First-principles data

Formula	Symmetry	Theory	Remark	Energy of mixing from Ba2SrS3 and Ba2SrTe3 in the P-3m1 structure [meV/atom]
Ba4Sr2Te3S3	Cm, No. 8	LDA	doubtful: it includes the strain energy of another functional's geometry	58.57